DFT results

| Crystal | Symmetry | Theory | Result |
|---|---|---|---|
| CsSm2CuS4 | Cmcm | r²SCAN+rVV10 shifted to the HSE06 gap | na(589 nm) 2.58; index of refraction along b at a wavelength of 589 nm 2.45; refractive index at 589 nm for light polarized along c 2.65 |
| triclinic V7(PO4)6 | No. 2 | r²SCAN+U | modulus of rigidity 63.3 GPa; Young modulus 163 GPa; lateral contraction ratio ν 0.29; density 3.72 g/cc; bulk modulus of elasticity 123 GPa; universal anisotropy index A^U 0.84 |